| Crystal | Space group | System | Method | Remark | Result |
|---|---|---|---|---|---|
| Al2 Ga1 In1 Se6 | Cm | - | MACE-MPA-0 (machine-learned potential) | without LO-TO splitting | maximum zone-center phonon frequency (no LO-TO splitting) 406 1/cm |
| Nb1 Si4 Zr1 | C2/m | - | r2SCAN meta-GGA | - | mass density 5.192 g/cm³; mean nearest-neighbour distance 2.530 Å; cell parameter a 14.50 Å; b-axis lattice constant 3.615 Å; c 7.237 Å; conventional unit cell angle β 90.08 ° |
| Hf2 Se4 Te2 Zr1 | P3m1 | - | r2SCAN+rVV10 | doubtful: it includes the strain energy of another functional's geometry | ΔE_f -1.4 eV per atom |
| SiGe2N4 | P21/m | +1.5% biaxial strain in the (001) plane | DFT-LDA | - | energy relative to the unstrained structure 6.269 meV/atom; average of the two in-plane principal stresses (tension taken as positive) 5.845 GPa |
| Cd1 O3 Zn2 | Cm | +3% strain applied along the [100] axis | CHGNet 0.3.0 (machine-learned potential) | - | energy relative to the unstrained structure 2.863 meV/atom; uniaxial stress (tension positive) 2.264 GPa |
| hexagonal close-packed ruthenium | - | external pressure of 4 GPa | WC | - | min. optical phonon freq. at Γ (imag. as negative) 200.6 1/cm |
| ordered CsCl₀.₅Br₀.₅ | P4/mmm | biaxially strained by +1.2% in the (001) plane | PBE+D3(BJ) | - | min. optical phonon freq. at Γ (imag. as negative) 35.17 1/cm |
| 14H-silicon carbide | - | biaxially strained by -3.6% in the (0001) plane | MEAM (force field) | - | energy relative to the unstrained structure 46.96 meV/atom; average of the two in-plane principal stresses (tension taken as positive) -20.42 GPa |